First-principles data

According to r2SCAN, the Vac<sub>N</sub><sup>0</sup> defect in Sc<sub>3</sub>ZnN [Imma, no. 74] (cell size N<sub>atoms</sub> = 30) has a mean outward NN displacement Δr around the defect of 0.050 Å and a largest displacement of a host atom of 0.066 Å.
According to PBEsol, the Vac<sub>Ag</sub><sup>0</sup> defect in MgAgCl<sub>3</sub> [P2<sub>1</sub>/m, no. 11] (cell size N<sub>atoms</sub> = 40) has a mean outward NN displacement Δr around the defect of 0.065 Å and a largest displacement of a host atom of 0.484 Å.
According to r2SCAN, the Vac<sub>Sc</sub><sup>0</sup> defect in MgSc<sub>2</sub>InN [P4/mmm, no. 123] (cell size N<sub>atoms</sub> = 30) has a mean outward NN displacement Δr around the defect of 0.131 Å and a largest displacement of a host atom of 0.133 Å.
According to r2SCAN, the Vac<sub>N</sub><sup>0</sup> defect (next to 3 Ca and 3 Sn) in Ca<sub>4</sub>Sn<sub>3</sub>GeN<sub>8</sub> [R-3m, no. 166] (cell size N<sub>atoms</sub> = 32) has a mean outward NN displacement Δr around the defect of 0.002 Å and a largest displacement of a host atom of 0.050 Å.
According to r2SCAN, a neutral N-on-C antisite in Hf3C2N [P-3m1] (54-atom cell) has a mean outward NN displacement Δr around the defect of 0.019 Å and a largest displacement of a host atom of 0.024 Å.
According to r2SCAN, the Pd<sub>In</sub><sup>0</sup> defect in Ba<sub>2</sub>Pd<sub>3</sub>In [R-3m, no. 166] (cell size N<sub>atoms</sub> = 24) has a mean outward NN displacement Δr around the defect of -0.001 Å and a largest displacement of a host atom of 0.140 Å.
At the HSE06 level, the Vac<sub>H</sub><sup>0</sup> defect (site 2 of 3) in CsB<sub>3</sub>H<sub>8</sub> [Cmcm, no. 63] (cell size N<sub>atoms</sub> = 72) shows a mean outward NN displacement Δr around the defect of 0.022 Å and a largest displacement of a host atom of 1.841 Å.
According to r2SCAN, the Va<sub>Ru</sub><sup>0</sup> defect in VRuCoSi<sub>3</sub> [R3m, no. 160] (cell size N<sub>atoms</sub> = 24) has a mean outward NN displacement Δr around the defect of -0.147 Å and a largest displacement of a host atom of 0.440 Å.
At the rVV10 level, the Sb<sub>As</sub><sup>0</sup> defect in Sb<sub>3</sub>AsTe<sub>3</sub> [C2/m, no. 12] (cell size N<sub>atoms</sub> = 42) shows a mean outward NN displacement Δr around the defect of 0.126 Å and a largest displacement of a host atom of 0.127 Å.
At the r2SCAN level, the As<sub>Al</sub><sup>0</sup> defect (next to 4 P) in GaAl<sub>3</sub>P<sub>3</sub>As [Amm2, no. 38] (cell size N<sub>atoms</sub> = 32) shows a mean outward NN displacement Δr around the defect of 0.137 Å and a largest displacement of a host atom of 0.143 Å.
At the r2SCAN level, the Vac<sub>Ga</sub><sup>0</sup> defect (site 1 of 5) in Y<sub>3</sub>AgGa<sub>12</sub> [P4/mmm, no. 123] (cell size N<sub>atoms</sub> = 32) shows a mean outward NN displacement Δr around the defect of -0.066 Å and a largest displacement of a host atom of 0.237 Å.
At the r2SCAN level, the Vac<sub>In</sub><sup>0</sup> defect in Au<sub>3</sub>Ag<sub>2</sub>In [P-6m2, no. 187] (cell size N<sub>atoms</sub> = 24) shows a mean outward NN displacement Δr around the defect of -0.030 Å and a largest displacement of a host atom of 0.062 Å.
At the r2SCAN level, the Vac<sub>Ga</sub><sup>0</sup> defect in BaAu<sub>2</sub>Ga<sub>2</sub> [I4/mmm, no. 139] (cell size N<sub>atoms</sub> = 25) shows a mean outward NN displacement Δr around the defect of 0.117 Å and a largest displacement of a host atom of 0.186 Å.
At the HSE06 level, a neutral Be-on-Zn antisite (site 3 of 6) in BePbZn6S8 [Cm] (32-atom cell) shows a mean outward NN displacement Δr around the defect of -0.177 Å and a largest displacement of a host atom of 0.390 Å.
At the r2SCAN level, the Vac<sub>Hf</sub><sup>0</sup> defect (next to 12 Al, 1 Hf and 3 Sc) in ScHf<sub>3</sub>Al<sub>8</sub> [P3m1, no. 156] (cell size N<sub>atoms</sub> = 36) shows a mean outward NN displacement Δr around the defect of 0.013 Å and a largest displacement of a host atom of 0.119 Å.
According to r2SCAN, a neutral Cu-on-Ge antisite in Cu2Ge [P4/nmm] (24-atom cell) has a mean outward NN displacement Δr around the defect of -0.025 Å and a largest displacement of a host atom of 0.080 Å.